First-principles data

When Ca2Cu6Pt7AuO24 (P-1, No. 2) is calculated with r²SCAN+U (remark: the magnetic order is undecided), the net moment is 0.07 μB/atom. We ran r²SCAN+U on BiMnO(PO4) (P21/c, No. 14) and found that its net moment is 0.00 μB/atom. When Th2Ir2In (Cmmm, No. 65) is calculated with r²SCAN, the net moment is 0.00 μB/atom. We ran r²SCANh on FrRb11(OCN)12 (C2, No. 5) and found that its net moment is 0.00 μB/atom.